When orthorhombic CsCr2NS2 (Pmm2) is calculated with DFT (PBE), the energy gain of the FM state over the most stable alternative spin configuration is -125 meV per magnetic atom.
When tetragonal NbMn4Al8 (I4/mmm) is calculated with r2SCAN meta-GGA, the largest local moment is 2.57 μ_B, the volume magnetization μ0M is 0.60 T, the absolute DOS spin polarization at EF is 28 % and the energy gain of the FM state over the most stable alternative spin configuration is 54 meV per magnetic atom.
When orthorhombic Rb2Pd3Se4 (Fmmm) is calculated with HSEsol, the computed minimum direct band gap is 1.91 eV, the mass per unit volume is 5.59 g/cm³ and the energy relative to competing phases is -79 meV per atom.
When chalcopyrite AgInTe2 is calculated with r²SCAN+rVV10, the computed minimum direct band gap is 0.56 eV. In the lab, it shows a smallest direct gap of 1.12 eV (300 K, absorption).
We ran r²SCAN+U on tetragonal NaLiUF8 (I-4) and found that its cell volume per atom is 13 Å³ per atom.
We ran DFT (PBE) on hexagonal PrCo4B (P6/mmm) and found that its mass per unit volume is 8.29 g/cm³, its energy relative to competing phases is 35 meV per atom and its DOS at the Fermi level is 1.18 per eV per atom.
We ran r2SCAN meta-GGA on rhombohedral KBa3Sn3Cl13 (R3) and found that its formation energy per atom is -2.0 eV per atom.
We ran a learned potential, which relaxed it where DFT didn't on rhombohedral LaBiNi2O6 (R3) and found that its MLIP-relaxed volume is 12.10 Å³ per atom, its MLFF formation energy at the MLFF-optimized geometry is -1.770 eV per atom and its ΔE_hull from MLFF-only structural relaxation is 40 meV per atom.